Relaxed structures from a DFT study of interstitial O near the interface of amorphous Al2O3 on monolayer MoS2

They can include metastable forms and reference structures, such as a clean host or a free molecule. Learned potentials proposed many of the starting structures, and made any amorphous part.

A periodic cell (Al120H16Mo32O189S64), relaxed in HSE06+D3(BJ):
421
Lattice="12.6898 10.9897 0 -12.6898 10.9897 0 0 0 19.6064" pbc="T T T"
S 0.413 7.217 1.542
S 0.415 18.204 1.546
S 0.388 1.741 1.618
S -4.351 4.471 1.559
S -1.17 4.472 1.558
S 1.987 4.468 1.579
S -5.935 7.216 1.568
S -2.771 7.227 1.559
S 3.593 7.209 1.553
S 6.756 7.215 1.563
S -10.675 9.956 1.571
S -7.511 9.961 1.56
S -4.349 9.966 1.565
S -1.206 9.967 1.574
S 2.014 9.96 1.57
S 5.177 9.963 1.558
S 8.341 9.964 1.562
S 11.486 9.965 1.572
S -9.1 12.716 1.556
S -5.931 12.715 1.559
S -2.764 12.714 1.567
S 0.389 12.733 1.623
S 3.589 12.719 1.561
S 6.755 12.716 1.56
S 9.925 12.714 1.567
S -7.522 15.458 1.556
S -4.348 15.459 1.558
S -1.169 15.459 1.562
S 1.989 15.457 1.586
S 5.167 15.458 1.563
S -2.769 18.214 1.557
S 3.594 18.196 1.558
Mo -2.76 3.565 3.099
Mo 0.405 3.574 3.129
Mo 3.583 3.555 3.1
Mo -4.348 6.299 3.098
Mo -1.174 6.309 3.083
Mo 2 6.307 3.091
Mo 5.169 6.295 3.1
Mo -9.09 9.035 3.097
Mo 0.396 9.045 3.084
Mo 3.598 9.035 3.094
Mo 6.759 9.049 3.1
Mo -5.929 9.051 3.105
Mo -2.77 9.053 3.112
Mo 9.921 9.05 3.109
Mo -10.687 11.804 3.094
Mo -7.518 11.797 3.095
Mo -4.352 11.798 3.103
Mo -1.188 11.793 3.115
Mo 2.003 11.805 3.097
Mo 5.17 11.797 3.096
Mo 8.336 11.796 3.099
Mo 11.503 11.79 3.113
Mo -5.936 14.545 3.098
Mo 3.584 14.544 3.109
Mo 6.754 14.545 3.103
Mo -2.76 14.552 3.101
Mo 0.406 14.564 3.135
Mo -4.347 17.288 3.096
Mo -1.174 17.298 3.085
Mo 2 17.296 3.097
Mo 5.17 17.284 3.106
Mo 0.397 20.033 3.086
S 0.411 1.723 4.646
S -4.347 4.469 4.641
S -1.185 4.504 4.629
S 2.005 4.488 4.646
S -5.931 7.216 4.641
S -2.756 7.216 4.631
S 0.41 7.22 4.625
S 3.585 7.211 4.637
S 6.759 7.215 4.636
S -10.699 9.949 4.59
S 1.99 9.947 4.589
S -7.517 9.968 4.638
S -1.174 9.959 4.644
S 5.172 9.965 4.636
S 8.338 9.967 4.646
S -9.1 12.708 4.624
S -5.938 12.715 4.639
S -2.767 12.72 4.638
S 3.59 12.705 4.63
S 6.752 12.712 4.64
S 9.92 12.722 4.631
S -7.523 15.454 4.637
S -4.349 15.46 4.639
S -1.187 15.494 4.633
S 5.171 15.454 4.646
S -2.758 18.204 4.631
S 0.409 18.21 4.628
S 3.586 18.202 4.643
S -1.175 20.947 4.642
S -4.351 9.971 4.651
S 0.41 12.712 4.651
S 2.005 15.477 4.654
H -10.695 10.617 6.596
H 2.012 10.605 6.59
H -4.36 6.966 6.776
H 8.204 7.412 6.88
H 9.035 12.944 7.07
O 2.224 2.614 7.349
O -1.298 3.496 7.334
H -9.517 13.288 7.277
H 3.227 13.294 7.324
O -1.285 14.501 7.34
H -3.573 13.515 7.382
O 2.261 13.592 7.36
O -10.404 10.88 7.478
O 2.297 10.867 7.475
O -1.039 6.564 7.688
O -4.175 6.873 7.718
O -2.122 9.127 7.663
O 10.584 9.164 7.667
O -1.037 17.576 7.702
O -4.206 18.081 7.743
O -0.328 0.642 7.842
O -0.332 11.619 7.845
O -8.001 12.958 7.783
O 4.732 12.993 7.79
O -6.28 15.593 7.762
O 0.765 8.871 7.867
O 9.447 12.618 7.871
O -3.239 12.762 7.885
O 0.771 19.87 7.871
O 6.624 15.529 8.016
O 3.817 4.755 8.115
Al -0.69 4.881 8.119
O 1.065 5.328 8.068
O 3.837 15.743 8.126
Al -0.685 15.888 8.121
O 1.074 16.319 8.07
Al 1.349 1.293 8.24
Al -1.454 2.012 8.156
Al -2.453 7.536 8.186
Al -0.677 9.855 8.224
Al 1.36 12.273 8.229
Al -1.404 13.027 8.202
O -4.878 15.348 8.219
Al -2.445 18.569 8.2
Al -0.659 20.86 8.233
Al 0.774 7.124 8.303
O 2.743 7.544 8.315
Al 0.781 18.119 8.309
O 2.734 18.54 8.328
O 4.581 9.85 8.437
O -8.136 9.86 8.443
Al -7.573 14.513 8.422
Al 5.238 14.567 8.414
Al 2.138 4.011 8.509
Al 2.534 9.341 8.479
Al -10.162 9.352 8.484
Al 2.171 15.003 8.495
Al -5.573 6.051 8.609
O -7.081 7.107 8.592
O 5.648 7.067 8.608
Al -5.446 17.023 8.616
Al -7.521 11.557 8.71
Al 5.168 11.565 8.704
Al 3.969 6.386 8.775
Al 3.95 17.37 8.775
O 6.833 12.042 9.139
O -5.866 12.072 9.131
O 0.554 2.791 9.209
O 0.532 13.746 9.191
Al -7.166 8.695 9.382
Al 5.555 8.675 9.377
Al -4.149 12.415 9.389
Al 8.544 12.376 9.404
O -10.33 12.072 9.678
O 2.369 12.066 9.673
O -1.782 1.923 9.918
O -1.114 4.82 9.851
O -2.581 7.202 9.888
O -1.109 15.822 9.854
O -2.579 18.202 9.898
O 0.241 7.297 10.003
O -0.65 9.893 10.007
O -1.753 12.912 9.968
O 0.245 18.293 10.008
O -0.636 20.896 10.016
O -3.317 11.041 10.124
O 2.675 3.718 10.17
O 6.899 9.34 10.25
O -5.806 9.352 10.23
O -10.512 9.633 10.247
O 2.179 9.621 10.24
O 9.379 11.029 10.172
O 5.257 14.35 10.203
O -7.386 14.395 10.18
O 2.628 14.718 10.177
O -5.089 6.18 10.307
O -5.101 17.222 10.347
O 3.697 6.147 10.531
O -7.825 11.523 10.508
O 4.867 11.5 10.512
O 3.706 17.128 10.533
O 8.036 13.556 10.629
Al 1.632 2.364 10.67
Al -0.885 3.27 10.673
Al -1.157 6.393 10.745
Al 1.613 13.336 10.66
O -4.657 13.535 10.667
Al -0.904 14.289 10.699
Al -1.428 11.278 10.81
Al 11.242 11.278 10.809
Al -1.156 17.394 10.752
O -8.027 8.546 10.905
O 4.668 8.542 10.892
Al 0.588 8.832 10.903
Al -6.455 12.897 10.861
Al 6.218 12.893 10.861
Al 0.596 19.82 10.91
Al -4.445 10.11 11.049
Al -9.552 11.113 10.955
Al 3.134 11.106 10.955
Al 4.012 4.451 11.122
Al 8.246 10.096 11.088
Al 4 15.414 11.111
Al -3.749 7.134 11.304
Al -3.743 18.141 11.33
O 0.168 0.953 11.38
O 0.209 11.883 11.394
Al 3.423 7.553 11.634
Al 3.433 18.523 11.64
Al -7.043 9.945 11.737
Al 5.642 9.946 11.725
O 0.516 3.256 11.832
Al -5.842 5.599 11.78
O -3.52 8.833 11.806
O 9.188 8.839 11.849
O 0.499 14.216 11.84
Al -5.839 16.621 11.81
O -2.115 3.523 12.014
O -5.617 11.167 11.976
O 7.072 11.168 11.982
O -2.128 14.538 12.03
O -2.443 6.224 12.092
O 1.762 7.92 12.132
Al -3.837 14.116 12.075
Al 8.859 14.106 12.053
O -2.433 17.228 12.104
O 1.775 18.902 12.132
O -0.118 5.696 12.243
O -10.064 12.648 12.153
O 2.63 12.641 12.155
O -0.112 16.676 12.242
O 5.334 4.965 12.288
O -0.633 8.415 12.307
O 5.331 15.942 12.28
O -0.616 19.402 12.312
O -8.765 10.339 12.422
O 3.913 10.32 12.422
O -2.038 10.831 12.478
O 10.672 10.831 12.49
O 2.886 4.381 12.642
O -6.799 13.27 12.613
O 5.894 13.262 12.617
O 2.884 15.359 12.642
O -4.964 4.309 12.665
O -4.936 6.787 12.723
O -4.968 15.312 12.682
O 7.764 6.802 12.765
Al 0.766 1.546 12.916
Al 0.775 12.519 12.922
Al -2.144 9.111 12.985
Al -2.108 20.108 13.029
Al 1.013 4.434 13.093
Al -1.727 4.932 13.074
Al 0.459 7.163 13.121
Al 1.013 15.41 13.092
Al -1.727 15.938 13.091
Al 0.474 18.142 13.12
O -6.462 9.023 13.171
O 6.223 9.029 13.169
O -3.844 12.794 13.205
O 8.846 12.787 13.187
O 4.016 7.135 13.315
O 4.024 18.114 13.319
Al -5.584 12.239 13.602
Al 7.107 12.236 13.601
Al -9.476 13.699 13.618
Al 3.216 13.694 13.615
Al -2.349 12.033 13.698
Al 10.342 12.039 13.694
Al -6.587 14.801 13.68
Al 6.104 14.797 13.674
O -11.266 11.025 13.779
O 1.43 11.021 13.803
Al -9.53 10.835 13.862
Al 3.164 10.835 13.866
Al 3.394 5.597 14.007
Al 3.398 16.575 14.005
O -0.674 1.552 14.075
O 1.487 2.858 14.131
Al -4.556 5.716 14.08
O 1.563 5.882 14.129
Al -7.766 8.406 14.144
Al 4.921 8.413 14.142
O -0.673 12.536 14.076
O 1.488 13.842 14.133
Al -4.559 16.709 14.109
O 1.569 16.862 14.127
O -0.494 4.344 14.294
O -3.031 4.787 14.287
O -0.494 15.333 14.3
O -3.03 15.79 14.304
O -3.209 8.66 14.431
O 4.355 3.879 14.47
O 9.484 8.644 14.456
O 4.357 14.867 14.47
O -0.586 18.131 14.648
O -0.597 7.148 14.652
Al -5.185 9.147 14.728
Al 7.501 9.143 14.731
O -8.938 12.288 14.653
O 3.759 12.287 14.654
O -5.723 10.906 14.776
O 6.969 10.904 14.778
O -5.798 13.602 14.806
O 6.901 13.602 14.802
O -6.115 16.233 14.8
O 6.582 16.233 14.783
O -9.015 9.504 14.915
O 3.678 9.507 14.924
O -0.957 9.755 14.917
O -0.962 20.735 14.882
Al -12.416 10.943 15.089
Al 0.279 10.946 15.109
O -2.893 11.417 15.199
O 9.797 11.416 15.194
Al -0.087 2.83 15.374
Al -0.087 13.819 15.377
O -6.646 8.248 15.471
O 6.042 8.244 15.47
Al 0.07 5.641 15.647
Al 0.072 16.629 15.65
O -4.191 6.562 15.679
Al -2.527 7.119 15.721
O -4.198 17.547 15.714
Al -2.539 18.113 15.739
O 3.651 5.853 15.799
O 3.654 16.841 15.799
Al -2.759 4.343 16.01
Al -0.139 8.378 15.978
Al -2.638 9.792 15.995
Al 10.046 9.791 15.998
Al -2.758 15.335 16.025
Al -0.135 19.361 15.967
O 0.516 1.29 16.244
O -1.872 2.813 16.211
Al 4.452 4.329 16.229
O 1.165 9.624 16.199
O -1.873 13.804 16.217
Al 4.451 15.317 16.229
O 1.162 20.612 16.171
O 0.519 12.286 16.255
O -1.661 5.664 16.38
O -4.425 9.621 16.394
O 8.262 9.623 16.4
Al -8.587 12.425 16.399
Al 4.106 12.426 16.401
O -1.66 16.659 16.388
O 0.694 4.113 16.461
Al -9.797 9.526 16.488
Al 2.897 9.53 16.497
O 0.695 15.103 16.464
Al -5.566 5.506 16.561
O 0.979 7.001 16.593
Al -5.599 11.007 16.614
Al 7.09 11.01 16.615
Al -5.644 13.738 16.567
Al 7.05 13.742 16.563
Al -5.572 16.492 16.581
O 0.984 17.99 16.592
O -1.786 8.338 16.745
Al -2.82 12.378 16.663
Al 9.872 12.377 16.659
O -1.774 19.336 16.745
O 3.383 3.015 16.805
O -4.328 4.13 16.757
O 3.384 14.004 16.808
O -4.331 15.114 16.767
O -6.932 12.298 16.863
O 5.761 12.303 16.863
O -6.757 15.07 17.038
O 5.937 15.075 17.027
Al 2.65 6.614 17.09
O -4.51 12.424 17.119
O 8.183 12.427 17.118
Al 2.654 17.603 17.089
Al -7.094 8.074 17.157
Al 5.591 8.073 17.157
O -9.666 11.189 17.186
O 3.028 11.193 17.194
O -9.034 8.138 17.291
O 3.655 8.137 17.295
O -2.105 10.981 17.464
O 10.59 10.979 17.456
Al 1.993 3.826 17.593
O -6.34 6.648 17.636
O 6.337 6.647 17.647
Al 1.995 14.816 17.596
O -6.711 9.776 17.671
O 5.972 9.777 17.667
Al -11.31 11.783 17.667
Al 1.383 11.785 17.676
H 11.357 10.843 18.035
H -1.334 10.854 18.042
O 2.627 5.295 18.188
O 2.631 16.285 18.189
H -7.2 10.203 18.378
H 5.487 10.202 18.378
O 1.555 2.368 18.544
O 1.559 13.361 18.55
O -12.335 10.834 18.663
O 0.356 10.849 18.685
H 0.615 10.057 19.147
H 0.634 21.079 19.189
H 1.032 2.376 19.361
H 1.038 13.369 19.369

A periodic cell (Al120H16Mo32O189S64, charge -1, net moment 1 μB), relaxed in HSE06+D3(BJ):
421
Lattice="12.6898 10.9897 0 -12.6898 10.9897 0 0 0 19.6064" pbc="T T T"
S 0.469 1.629 1.647
S -4.282 4.363 1.594
S -1.097 4.364 1.58
S 2.071 4.36 1.609
S -5.868 7.109 1.61
S -2.704 7.124 1.59
S 0.488 7.112 1.566
S 3.672 7.101 1.585
S 6.836 7.102 1.611
S -10.609 9.845 1.614
S 8.416 9.849 1.607
S -7.44 9.855 1.608
S -4.281 9.866 1.613
S -1.138 9.867 1.609
S 2.084 9.857 1.597
S 5.252 9.856 1.597
S -9.023 12.608 1.6
S -5.856 12.609 1.618
S -2.699 12.614 1.627
S 3.657 12.614 1.604
S 6.827 12.606 1.601
S 10 12.601 1.599
S -7.441 15.346 1.607
S -4.274 15.349 1.627
S 5.234 15.349 1.61
S -1.102 15.352 1.645
S 2.054 15.351 1.646
S -2.692 18.096 1.623
S 0.478 18.088 1.613
S 3.659 18.086 1.609
S -1.127 20.836 1.617
S 0.46 12.638 1.673
Mo 3.657 3.447 3.144
Mo -2.685 3.458 3.126
Mo -4.275 6.19 3.134
Mo -1.101 6.203 3.105
Mo 2.073 6.202 3.118
Mo 5.242 6.188 3.143
Mo -9.019 8.928 3.143
Mo -5.858 8.943 3.149
Mo -2.698 8.945 3.149
Mo 0.468 8.937 3.11
Mo 3.669 8.927 3.126
Mo 6.831 8.938 3.144
Mo -10.613 11.696 3.135
Mo -7.447 11.69 3.146
Mo 2.074 11.693 3.138
Mo 5.241 11.688 3.138
Mo 8.411 11.686 3.136
Mo 11.581 11.682 3.146
Mo 6.828 14.436 3.143
Mo 0.47 19.925 3.139
Mo 0.48 3.468 3.153
Mo 9.994 8.94 3.161
Mo -4.28 11.689 3.163
Mo -1.117 11.686 3.159
Mo -5.865 14.436 3.161
Mo -2.696 14.438 3.175
Mo 3.655 14.435 3.159
Mo 0.48 14.453 3.206
Mo -4.278 17.181 3.161
Mo -1.107 17.191 3.167
Mo 2.072 17.189 3.157
Mo 5.24 17.175 3.152
S -1.108 4.401 4.65
S -10.622 9.845 4.64
S 2.06 9.829 4.621
S 0.484 1.624 4.676
S -4.267 4.36 4.676
S 2.072 4.388 4.675
S -5.856 7.105 4.68
S -2.678 7.104 4.662
S 0.482 7.113 4.65
S 3.652 7.106 4.671
S 6.819 7.109 4.689
S -1.098 9.844 4.679
S -7.445 9.858 4.686
S -4.277 9.853 4.699
S 5.239 9.853 4.675
S 8.407 9.862 4.69
S -9.034 12.603 4.672
S -5.87 12.603 4.7
S -2.692 12.598 4.704
S 0.484 12.589 4.701
S 3.659 12.591 4.676
S 6.828 12.603 4.679
S 10.002 12.617 4.659
S 5.247 15.343 4.691
S -7.456 15.352 4.69
S -4.287 15.353 4.707
S -1.122 15.373 4.716
S 2.085 15.371 4.713
S -2.695 18.105 4.697
S 0.487 18.11 4.694
S 3.663 18.097 4.693
S -1.101 20.847 4.688
H 1.847 10.575 6.614
H -10.773 10.699 6.618
H -4.394 6.955 6.77
H 8.825 12.647 6.96
O -1.301 3.48 7.295
H 3.174 13.33 7.326
O 2.249 2.649 7.388
H -9.475 13.299 7.37
O 2.205 13.609 7.352
O -10.487 10.947 7.504
O 2.212 10.868 7.455
O -0.834 14.301 7.481
H 7.788 7.59 7.583
O -1.02 6.473 7.723
O -4.201 6.844 7.708
O -2.141 9.045 7.662
O 10.516 9.272 7.708
O -1.085 17.683 7.658
O -4.15 17.994 7.713
O -0.4 0.679 7.805
O 9.312 12.58 7.779
O 4.682 13.038 7.785
O -7.995 13.061 7.775
H -3.182 14.728 7.847
O 0.725 8.849 7.872
O -0.372 11.557 7.893
O -3.238 12.914 7.88
O -5.855 15.375 7.945
O 0.716 19.904 7.867
O 3.984 4.842 8.037
O 1.11 5.304 8.048
O 6.535 15.574 7.992
Al -1.606 1.993 8.053
O -3.005 15.675 8.051
O 3.738 15.779 8.111
Al -1.011 15.983 8.145
O 0.916 16.339 8.056
Al -0.628 4.78 8.183
Al -2.449 7.443 8.17
Al 1.319 12.278 8.222
Al -1.557 12.846 8.238
Al -2.484 18.656 8.179
Al -0.69 20.917 8.244
Al 1.258 1.379 8.264
Al 0.779 7.097 8.313
O 2.686 7.545 8.321
Al -0.718 9.794 8.251
Al 0.714 18.128 8.278
O 2.684 18.579 8.306
Al 2.363 4.14 8.373
O -8.194 9.916 8.405
Al -7.336 14.612 8.364
Al 5.151 14.617 8.403
O 5.549 7.286 8.495
Al -10.227 9.391 8.468
Al 2.5 9.351 8.479
O 4.468 9.955 8.47
Al 2.034 15.042 8.484
Al -4.617 16.397 8.508
Al -5.631 6.077 8.595
O -7.137 7.143 8.568
Al 4.046 6.485 8.72
Al -7.562 11.62 8.668
Al 5.122 11.632 8.725
Al 3.889 17.401 8.758
O -5.898 12.069 9.099
O 6.8 12.098 9.152
O 0.534 13.784 9.169
O 0.451 2.747 9.264
Al -7.227 8.741 9.337
Al -4.174 12.435 9.258
Al 5.469 8.747 9.362
Al 8.546 12.426 9.413
O -10.416 12.125 9.704
O 2.341 12.088 9.667
O -2.034 1.93 9.788
O -1.104 4.708 9.895
O -2.591 7.119 9.869
O -1.07 15.866 9.913
O -2.531 18.234 9.88
O 0.215 7.264 10.014
O -0.694 9.86 10.031
O -1.686 12.902 10.025
O 0.248 18.335 9.998
O -0.652 20.971 10.039
O 2.719 3.829 10.068
O -3.337 11.078 10.079
O -5.855 9.377 10.18
O 2.126 9.636 10.241
O -10.557 9.685 10.239
O 9.284 10.998 10.17
O -7.369 14.421 10.162
O 5.209 14.399 10.195
O 2.577 14.76 10.166
O -4.839 16.896 10.227
O -5.135 6.193 10.291
O 6.819 9.384 10.255
O 3.738 6.19 10.493
O -7.865 11.568 10.466
O 4.832 11.564 10.532
O 3.668 17.163 10.524
Al 1.699 2.544 10.611
O -4.656 13.565 10.584
O 7.994 13.583 10.649
Al -0.884 3.049 10.676
Al -1.169 6.296 10.721
Al 1.633 13.351 10.688
Al -0.902 14.321 10.708
Al -1.405 11.277 10.829
Al 11.039 11.266 10.783
Al -6.463 12.913 10.816
Al -1.122 17.447 10.78
O -8.075 8.588 10.871
O 4.602 8.616 10.907
Al 0.561 8.809 10.906
Al 3.107 11.101 10.947
Al -9.577 11.166 10.928
Al 6.183 12.942 10.85
Al 0.573 19.852 10.901
Al -4.476 10.134 10.966
Al 4.056 4.504 11.07
Al 8.166 10.08 11.104
Al 3.96 15.452 11.1
Al -3.763 7.111 11.267
Al -3.738 18.072 11.251
O -0.259 1.22 11.41
O 0.245 11.848 11.416
Al 3.409 7.556 11.616
Al -5.783 16.469 11.64
Al 3.405 18.558 11.627
O -3.553 8.832 11.714
Al -7.067 9.974 11.696
Al 5.606 9.964 11.738
O 0.576 3.323 11.81
Al -5.869 5.62 11.774
O 9.119 8.784 11.784
O 0.488 14.213 11.849
O -5.637 11.185 11.924
O -2.115 3.461 12.031
O 7.037 11.169 12.019
Al -3.828 14.08 12.016
O -2.136 14.561 12.023
O -2.472 6.19 12.081
O 1.741 7.909 12.13
O -10.125 12.688 12.102
Al 8.844 14.115 12.064
O -2.412 17.278 12.12
O 1.754 18.953 12.139
O 5.367 4.967 12.242
O 2.622 12.671 12.166
O -0.144 5.711 12.263
O -0.651 8.436 12.333
O 5.303 15.971 12.28
O -0.098 16.698 12.25
O -0.652 19.402 12.287
O -8.788 10.389 12.388
O 3.894 10.362 12.441
O -2.047 10.826 12.472
O 10.55 10.779 12.497
O 2.891 4.415 12.606
O 7.712 6.734 12.601
O -6.813 13.271 12.579
O 5.869 13.294 12.616
O 2.865 15.382 12.641
O -4.98 4.331 12.662
O -4.944 6.803 12.707
O -4.958 15.254 12.666
Al 0.685 1.632 12.855
Al -2.209 9.099 12.899
Al 0.774 12.523 12.937
Al -2.203 20.046 12.947
Al 1.008 4.472 13.088
Al -1.736 4.896 13.054
Al 0.426 7.182 13.127
O -6.483 9.048 13.126
Al 1.005 15.427 13.098
Al -1.738 15.956 13.083
Al 0.468 18.17 13.127
O 6.214 9.029 13.177
O -3.844 12.77 13.158
O 8.813 12.794 13.194
O 4 7.142 13.306
O 4.004 18.143 13.303
Al -5.594 12.248 13.558
Al 7.076 12.252 13.601
Al -9.507 13.723 13.58
Al 3.21 13.716 13.62
Al -6.596 14.809 13.637
O -11.33 11.058 13.672
Al -2.353 12.028 13.693
Al 10.313 12.03 13.682
Al 6.089 14.82 13.671
Al -9.586 10.853 13.819
O 1.431 11.044 13.844
Al 3.163 10.857 13.892
Al 3.38 5.612 13.993
Al 3.39 16.602 14
Al -4.596 16.724 14.022
O -0.703 1.558 14.09
O 1.466 2.886 14.114
Al -4.55 5.722 14.055
O 1.549 5.899 14.137
Al -7.775 8.439 14.112
Al 4.904 8.412 14.139
O -0.681 12.548 14.082
O 1.48 13.864 14.144
O 1.563 16.885 14.135
O -0.505 4.353 14.299
O -3.038 4.769 14.279
O -0.507 15.355 14.298
O -3.051 15.825 14.276
O 4.338 3.892 14.44
O 9.465 8.648 14.425
O -3.224 8.712 14.378
O 4.343 14.897 14.471
O -8.992 12.304 14.616
O -0.585 18.169 14.643
O -0.621 7.167 14.676
Al -5.179 9.164 14.692
Al 7.466 9.169 14.735
O -5.723 10.919 14.737
O 3.755 12.315 14.67
O 6.928 10.927 14.791
O -5.806 13.609 14.768
O 6.874 13.621 14.805
O -6.134 16.245 14.754
O 6.582 16.258 14.772
O -9.029 9.535 14.873
O 3.669 9.517 14.937
O -0.981 20.78 14.937
O -0.953 9.791 15.002
Al -12.431 10.986 15.042
Al 0.283 10.972 15.148
O -2.903 11.442 15.2
O 9.769 11.442 15.199
Al -0.096 2.845 15.375
O -6.652 8.273 15.435
Al -0.098 13.844 15.38
O 6.018 8.258 15.475
Al 0.065 5.651 15.649
O -4.173 6.582 15.643
Al 0.055 16.664 15.65
O -4.239 17.579 15.64
Al -2.502 7.113 15.709
Al -2.574 18.138 15.704
O 3.639 5.864 15.792
O 3.645 16.869 15.797
Al -2.763 4.346 16.004
Al -0.15 8.404 16.007
Al -2.641 9.808 15.982
Al 10.045 9.814 15.981
Al -2.776 15.358 15.988
Al -0.155 19.404 15.965
O 1.178 20.636 16.11
O 0.535 1.306 16.226
O -1.874 2.824 16.231
Al 4.441 4.336 16.196
O -1.887 13.83 16.207
Al 4.439 15.345 16.23
O 1.168 9.645 16.255
O 0.516 12.321 16.279
O -1.663 5.659 16.387
O -4.433 9.638 16.368
O 8.252 9.64 16.385
Al -8.604 12.44 16.355
Al 4.099 12.456 16.416
O -1.689 16.687 16.36
O 0.69 4.124 16.462
Al -5.564 5.531 16.538
Al -9.795 9.546 16.453
Al 2.903 9.548 16.518
Al -5.656 13.757 16.526
O 0.677 15.134 16.469
Al -5.583 16.514 16.526
O 0.971 7.016 16.601
Al -5.606 11.027 16.574
Al 7.08 11.033 16.619
Al 7.038 13.765 16.563
O 0.964 18.024 16.601
O -4.336 4.151 16.75
Al -2.834 12.403 16.658
Al 9.861 12.392 16.664
O -4.346 15.138 16.728
O -1.809 19.343 16.733
O 3.373 3.027 16.784
O -1.815 8.342 16.753
O -6.948 12.313 16.812
O 3.373 14.035 16.817
O 5.752 12.328 16.884
O -6.767 15.086 16.999
O 5.93 15.106 17.021
Al 2.644 6.622 17.09
Al -7.093 8.1 17.123
O -4.529 12.447 17.098
O 8.172 12.449 17.124
Al 2.637 17.631 17.081
Al 5.586 8.082 17.162
O -9.658 11.201 17.166
O 3.029 11.218 17.209
O 3.653 8.144 17.309
O -9.034 8.163 17.264
O -2.13 11.011 17.478
O 10.57 10.994 17.467
Al 1.991 3.832 17.59
O -6.328 6.683 17.608
O 6.344 6.654 17.627
O -6.717 9.802 17.639
Al -11.304 11.784 17.648
Al 1.978 14.845 17.601
O 5.968 9.789 17.672
Al 1.381 11.804 17.697
H 11.341 10.847 18.036
H -1.362 10.895 18.057
O 2.616 5.303 18.19
O 2.613 16.317 18.19
H -7.24 10.246 18.309
H 5.492 10.21 18.391
O 1.563 2.366 18.538
O -12.309 10.806 18.637
O 1.552 13.388 18.565
O 0.373 10.883 18.739
H 0.592 10.02 19.079
H 0.682 21.121 19.241
H 1.071 2.363 19.373
H 1.073 13.391 19.408
